According to DFT-HSE06, ordered Sn0.5Ge0.1Si0.4 (Imm2) has a calculated band gap of 0.8 eV.

At the SevenNet-l3i5 (machine-learned potential) level, ZnSiS3 (R-3) shows a heat of formation of -0.5 eV per atom.